Compound; Symmetry; Method; States at the Fermi level [per eV per atom]
Ni2PtTi; Cmcm; DFT-r2SCAN; 0.23
Ag8Zn; I4/mmm; DFT-r2SCAN; 0.26
CCaSbY2; P4/mmm; DFT-r2SCAN; 0.39
DyGe3Ni; Cmmm; DFT-r2SCAN; 0.25